First-principles data

the reaction CH2CH* → CH2C* + H* on Rh(111) by r2SCAN+rVV10//rev-vdW-DF2 (remark: the same calculation in rev-vdW-DF2 missed its lab check; the slab's lower magnetic state isn't used) -> E_a from the adsorbed reactant 0.12 eV
CH3NH2_ads → CH3NH_ads + H_ads step on the Ru/Si-terminated surface of CsCl-type RuSi(110) by rev-vdW-DF2 (remark: this method missed its lab check) -> E_a from the adsorbed reactant 1.31 eV, transition-state level on the energy profile, with the gas-phase reactant as zero 0.14 eV
wurtzite-structure GaN with 16.7% of its cation sites occupied by B, (0001) film at +2% biaxial strain, one quasi-random Ga40B8N48 cell, single domain by DFT (PBEsol) (remark: not checked against measurements) -> stiffness coefficient C11 322 GPa, stiffness coefficient C12 96 GPa, stiffness coefficient C13 91 GPa, stiffness coefficient C33 389 GPa, stiffness coefficient C44 105 GPa
bare (110) face of RuAl, surface Ru atom (bonded to 6 Al and 4 Ru, and to C and O of the adsorbate; 0.1 Å above the adsorbate-free surface's top heavy atom; one of 3 alike) beside intact adsorbed W(CO)6, coverage 1.00 per nm² by r2SCAN+rVV10 (remark: at best metastable, as a reacted form is lower) -> minimum bond distance r_min(Ru–Al) 2.56 Å, maximum Ru–Al bond length 2.63 Å, smallest bond length d(Ru–Ru) 2.93 Å, maximum Ru–Ru bond length 3.03 Å, interatomic distance of the Ru-C bond (substrate to adsorbate) 2.15 Å, interatomic distance of the Ru-O bond (substrate to adsorbate) 2.19 Å
a-ZrO2-coated a-Al2O3, model's 11 O atoms bonded to two Al and one Zr in the amorphous Al2O3 in a stack by PBEsol on HSE06 geometries (remark: atoms' shifts narrowly missed their lab check; one small model of the interface; includes this model's interface dipole) -> average initial-state O 1s core-level shift relative to the mean binding energy inside the amorphous ZrO2 -0.01 eV, lowest initial-state O 1s BE shift with respect to the average line position inside the a-ZrO2 -0.41 eV, maximum initial-state O 1s XPS chemical shift, measured from the mean peak position inside the amorphous ZrO2 0.29 eV
pair of neutral S and Tc atoms in vacuum, lowest electronic state found, spin-unrestricted by scalar-relativistic r2SCAN -> 2M_S at R = 0.6 Å 3, 2M_S at R = 0.7 Å 1, 2M_S at R = 0.8 Å 3, 2M_S at R = 0.9 Å 3, 2M_S at R = 1 Å 1, 2M_S at R = 1.1 Å 1
B-Y co-doped wurtzite AlN with 8.33% B and 8.33% Y on the cation sites, stress-free, one quasi-random Al40B4Y4N48 cell by DFT (r2SCAN) (remark: the same calculation in r2SCAN+rVV10 missed its lab check) -> ε_xx^∞ (x ⊥ c) 4.57, ε_∞ parallel to c 4.67
gaseous Mo(NtBu)2(NMe2)2⁺, doublet, cation of: bis(tert-butylimido)bis(dimethylamido)molybdenum by ωB97X-D3(BJ) -> zero-point energy 11.406 eV
aqueous [Y(H2O)8]³⁺, square antiprismatic, singlet by ωB97M-V/SMD//B3LYP-D4 with no outer waters -> HOMO level -12.444 eV, ε_LUMO (orbital may be diffuse) 0.208 eV, solvation free energy (continuum model) -1834.4 kJ/mol, molecular dipole moment referenced to the center of mass 4.04 D
surface reaction SiI3OC(CH3)(CHC(CH3)(O))(ads) → SiI2OC(CH3)(CHC(CH3)(O))(ads) + I(ads) on PtSi(011) with Si termination (b < a < c setting) by optB88-vdW//rev-vdW-DF2 (remark: not checked against measurements; a lower, chelated state may have been missed) -> ΔE_rxn (species adsorbed separately) -1.39 eV
amorphous GaZnO_x (Ga/Zn = 1/1), O vacancy holding one H (charge 0; as H on metal; the missing O was bonded to 1 Ga and 2 Zn; nearest metals Zn at 1.5 Å, Zn at 2.1 Å, Ga at 2.7 Å, Ga at 3.0 Å and Ga at 3.4 Å) by hybrid DFT (HSE06) (remark: not checked against measurements; a learned potential made the glass) -> E(q) − [E(q+1) + E(q−1)]/2 (positive means charge state q is never stable) 0.51 eV
[Ta(O2)2(OH)3]²⁻ in aqueous solution, pentagonal bipyramidal, singlet, ligand bound by 4 O; ligand, in any protonation state: peroxide by ωB97M-V/SMD//B3LYP-D4 with 12 explicit outer waters -> combined IAO charge of all outer-sphere H2O molecules -0.55 e